amorphous HfO$_{2}$ (6.7 OH per nm²) that has undergone O-H* + MoOF$_{4}$ → O-MoOF$_{3}$* + HF, reaction MoOF3* + H2 → MoHOF2* + HF, in-plane cell area 1.19 nm², pressure of the gas 10 Pa
functional: transition-state theory on HSE06-D3(BJ)//r2SCAN+rVV10
remark: not checked against measurements; an unconfirmed saddle; one patch of a glass that a learned potential made; the precursor's own reaction is doubtful; with estimated vibrations
log10 of the net rate per site in s⁻¹ at 150 °C, ignoring competing reactions: -8.1
log10 of the net rate per site in s⁻¹ at 250 °C, ignoring competing reactions: -5.8
log10 of the net rate per site in s⁻¹ at 350 °C, ignoring competing reactions: -4.2
log10 of the net rate per site in s⁻¹ at 450 °C, ignoring competing reactions: -3.1